Simulation summary

According to LAK on r²SCAN geometries, an O atom (bonded to 2 In and 1 Zn; 3.46 Å from the defect) at an O vacancy holding two H (charge 0; as two H on metals; the missing O was bonded to 2 In and 1 Ga; nearest metals In at 1.8 Å, In at 2.1 Å, Ga at 2.9 Å, In at 3.2 Å and In at 3.5 Å) in amorphous In-Ga-Zn-O (In:Ga:Zn = 10:1:1) (remark: such values missed their lab check; a learned potential made the glass) has a ¹⁷O quadrupole coupling constant (C_Q) of 3.89 MHz. At the transition-state theory on r²SCAN+rVV10 level, the reaction Si-O + H2 → Si-H + H-O of one molecule with one Si-O bond in amorphous SiO2 of low density (at one 1.61 Å bond picked as typical, with the attacked Si bonded to 4 O, and the leaving O to 2 Si at an angle of 146° to the bond) (remark: not checked against measurements; the glass is a bond-switching model; may be several orders of magnitude too high; the attacked bond doesn't fully break; no tunnelling or back reaction) shows a log10(k/s⁻¹) at 25 °C, with the molecule already next to the bond of -33.4 and a log₁₀ of the pseudo-first-order rate constant per bond in s⁻¹, in equilibrium with gas at 1 bar and 25 °C of -37.4. According to harmonic transition-state theory on rev-vdW-DF2, cleavage of Si3H8* into SiH3SiHSiH3* + H* on a CoSi2(111) slab terminated by Si and pre-covered by 1.3 diisopropylacetamidinate per nm² (1.49 nm² cell, iPr-amd: N,N'-diisopropylacetamidinate) (remark: this method missed its lab check on clean surfaces' barriers) has a log10(kf/s⁻¹) at 200 °C of 5.4, a log10(kf/s⁻¹) at 300 °C of 6.5, a log10(kf/s⁻¹) at 400 °C of 7.2 and a log10(reaction probability per collision from the gas) at 300 °C, site blocking by the layer ignored of -6.9. According to r²SCAN+rVV10, a 6-atom Sn cluster on Ru(0001), with a full layer of H in fcc hollows (remark: this method missed its lab check; reactions weren't searched for, so a lower one may exist) has an energy of a surface-bond-breaking form relative to the ground-state intact form of -0.56 eV. According to HSE06, a fluorine atom occupying an oxygen lattice site next to an aluminum atom occupying a hafnium lattice site in ordered Hf0.5Zr0.5O2 (Pc, No. 7) (polar orthorhombic phase, Hf and Zr in alternate (001) planes, charge -1, spin 1/2, on the O site with 2 Hf and 1 Zr at a mean 2.11 Å, about C1 symmetry, nucleus: O with 2 Zr at 2.13 to 2.18 Å and 2 Hf at 2.13 to 2.29 Å, 2.18 Å from the atom with the most spin) has a p-orbital spin population in the atom's PAW sphere of 0.018 electrons. According to PBEsol on r²SCAN geometries, Be at an W site in a-W39Si23N38 (mean across local environments, one per site) (remark: not checked against measurements; a learned potential made the glass; sites were chosen for an easy hop of the host's atom) has an energy barrier for hopping into an adjacent W vacancy of 0.56 eV. According to G0W0@ωB97X-D3(BJ)//ωB97X-D3(BJ), gaseous Mo(PF3)4 (name: tetrakis(trifluorophosphine)molybdenum) (remark: not checked against measurements) has a negative of the energy of occupied level 7 relative to vacuum, counted from the highest, degenerate levels grouped of 15.9 eV, a negative of the energy of occupied level 8 relative to vacuum, counted from the highest, degenerate levels grouped of 16.5 eV, a negative of the energy of occupied level 9 relative to vacuum, counted from the highest, degenerate levels grouped of 17.1 eV, a negative of the energy of occupied level 10 relative to vacuum, counted from the highest, degenerate levels grouped of 17.6 eV, a negative of the energy of occupied level 11 relative to vacuum, counted from the highest, degenerate levels grouped of 18.2 eV and a negative of the energy of occupied level 12 relative to vacuum, counted from the highest, degenerate levels grouped of 19.0 eV. At the LAK on r²SCAN geometries level, an O atom (bonded to 2 Ga and 1 Zn; to 1 Ga and 2 Zn without the defect; 2.62 Å from the defect) at an O vacancy with one H 2.1 Å away (charge -1; as H on metal; the missing O was bonded to 1 In, 1 Ga and 1 Zn; the metals nearest to the vacant site are Zn at 1.5 Å, Ga at 1.6 Å, In at 2.4 Å, Ga at 3.1 Å and Zn at 3.3 Å) in amorphous In-Ga-Zn-O (In:Ga:Zn = 1:3:2) (remark: such values missed their lab check; a learned potential made the glass; the structure isn't a minimum in HSE06; metals trap two of the electrons, and in HSE06 such forms are almost never as stable as charge +1) shows a ¹⁷O quadrupole coupling constant (C_Q) of 5.38 MHz.